{"compound": "Cu2CdSnS2Se2", "space_group": "Fmm2", "system": "Bi substituting for Se, 1 in 8", "method": "HSE06", "calculated energy gap between occupied and unoccupied states [eV]": 0.000}
{"compound": "Sr2CoZnO2Se2", "space_group": "Cm", "method": "HSE06", "calculated width of the largest electronic gap close to EF [eV]": 3.040, "calculated energy gap between occupied and unoccupied states [eV]": 3.040, "maximum local spin moment [μ_B]": 2.421}
{"compound": "RuNiCu2Al4", "space_group": "Amm2", "system": "Cd on the Al site (CdAl) (site 1 of 2), 1/16 substitution", "method": "optB88-vdW", "remark": "doubtful: it includes the strain energy of another functional's geometry", "substitution energy [eV]": 1.40}
{"compound": "Sr2Ca2SiGe", "space_group": "Imma", "method": "r2SCAN", "conduction-band effective mass [mₑ]": 0.38}
{"compound": "Ba9SrCa2", "space_group": "P4/mmm", "system": "neutral interstitial C atom (C(i)), 24-atom cell, chemical potentials of the pure elements", "method": "WC", "remark": "doubtful: it includes the strain energy of another functional's geometry", "formation energy [eV]": 1.75}
{"compound": "Ca3ZnN", "space_group": "Pm-3m", "method": "HSE12s", "Poisson's ratio from the Hill-averaged bulk and shear moduli": 0.213, "polycrystalline P-wave velocity [km/s]": 5.856, "transverse sound velocity vt of the polycrystalline aggregate [km/s]": 3.535, "θD from elastic constants [K]": 406.4}
{"compound": "SnSi2N4", "space_group": "Cc", "system": "O on the N site (ON) (site 2 of 4), 1/16 substitution", "method": "vdW-DF-cx", "remark": "doubtful: it includes the strain energy of another functional's geometry", "substitution energy [eV]": -0.94}
{"compound": "Ti2ZnGe3", "system": "(110) surface slab, thickness ≈ 8 Å, indices referred to the ordered cell, Hf substituted for the outermost Ti", "method": "HISS", "calculated band gap Eg [eV]": 0.00}
{"compound": "Ba2CaFeO6", "space_group": "Fm-3m", "method": "PBEsol", "c44 [GPa]": 48.49, "maximum local spin moment [μ_B]": 2.199, "Poisson's ratio from the Hill-averaged bulk and shear moduli": 0.286, "polycrystalline P-wave velocity [km/s]": 5.932, "transverse sound velocity vt of the polycrystalline aggregate [km/s]": 3.246, "θD from elastic constants [K]": 451.5}
{"compound": "FeGaGe", "space_group": "Fddd", "method": "PET-OMat-S (machine-learned potential)", "volume [Å³ per atom]": 14.5}
{"compound": "Ti11Sb5", "space_group": "C2", "system": "Bi on the Sb site (BiSb) (site 1 of 2), 1/10 substitution", "method": "rev-vdW-DF2", "remark": "doubtful: it includes the strain energy of another functional's geometry", "substitution energy [eV]": 1.21}
{"compound": "SrIr2As2", "space_group": "I4/mmm", "method": "PET-OMat-S (machine-learned potential)", "ΔHf [eV per atom]": -0.60}
{"compound": "Nb3Ru", "space_group": "Immm", "method": "PBEsol", "volume [Å³ per atom]": 16.4}
{"compound": "Hf3S4SeTe", "space_group": "Cm", "system": "two-dimensional (2D) nanosheet, 1L", "method": "vdW-DF3-opt2", "ΔHf [eV per atom]": -1.44}
{"compound": "ordered Cd0.8Zn0.2S0.8Te0.2", "space_group": "R3m", "system": "(11-20) surface plane, 4.1 Å thick film", "method": "r2SCAN+D3(BJ)", "surface energy [J/m²]": 0.39}
{"compound": "Y10In3Te3", "space_group": "P-62m", "system": "Br on the Te site (BrTe), 1/6 substitution", "method": "TASK", "DOS near EF (about ±0.4 eV) [states/eV per atom]": 0.580}
{"compound": "La2PAs", "space_group": "P4/mmm", "method": "PET-OMat-S (machine-learned potential)", "remark": "without LO-TO splitting", "top zone-centre optical mode [cm⁻¹]": 180}
{"compound": "ordered BiOCl0.5Br0.5", "space_group": "P4mm", "system": "Hf on the Bi site (HfBi) (site 2 of 2), 1/8 substitution", "method": "PBE0", "calculated width of the largest electronic gap close to EF [eV]": 3.516, "calculated energy gap between occupied and unoccupied states [eV]": 0.000}
{"compound": "CuInCl4", "space_group": "I-4", "method": "HSE06", "remark": "doubtful", "calculated width of the largest electronic gap close to EF [eV]": 2.929}
{"compound": "LaRu2Si2N", "space_group": "I4/mmm", "method": "r2SCAN", "lattice parameter a [angstrom]": 4.105, "lattice constant c [angstrom]": 11.42}
{"compound": "Ni3CuAl6", "space_group": "P3m1", "system": "Au on the Cu site (AuCu), 1/4 substitution", "method": "PBEsol", "substitution energy [eV]": -0.19}
{"compound": "Ruddlesden-Popper dibarium stannate", "space_group": "I4/mmm", "method": "mBJ", "calculated width of the largest electronic gap close to EF [eV]": 4.325, "calculated energy gap between occupied and unoccupied states [eV]": 4.325}
{"compound": "K2YSbSe4", "space_group": "P2/m", "system": "I on the Se site (ISe) (next to 1 Sb and 2 Y), 1/16 substitution", "method": "LAK", "calculated energy gap between occupied and unoccupied states [eV]": 0.000}
{"compound": "MgMo4Ir5", "space_group": "P4/mmm", "system": "(101) surface plane, 11.0 Å thick film", "method": "LDA", "remark": "doubtful: it includes the strain energy of another functional's geometry", "surface energy [J/m²]": 3.53}